First-principles data

When Na2Ta2O5F2 [I41md] is calculated with r2SCAN, the theoretical band gap E$_g$ is 4.36 eV.
We ran r2SCAN on D022 HfGa3 [I4/mmm] and found that its theoretical band gap E$_g$ is 0.00 eV.
When SrThAs$_2$ [R$\bar{3}$m, No. 166] is calculated with HSE06 with spin-orbit coupling, the theoretical band gap E$_g$ is 0.63 eV.
We ran an optimally tuned hybrid with spin-orbit coupling on PbCuSeF [P4/nmm, No. 129] and found that its theoretical band gap E$_g$ is 1.51 eV.
We ran r2SCAN on KBaGeP2 [Fmmm] and found that its theoretical band gap E$_g$ is 0.77 eV.
We ran HSE06 on MoSI [F$\bar{4}$3m, No. 216] and found that its theoretical band gap E$_g$ is 1.71 eV.
When NaGe$_2$N$_3$ [Cmc2$_1$, No. 36] is calculated with GW (G0W0 from r²SCAN), the theoretical band gap E$_g$ is 4.39 eV.
When MoZnGa4 [I4/mmm] is calculated with r2SCAN, the theoretical band gap E$_g$ is 0.00 eV.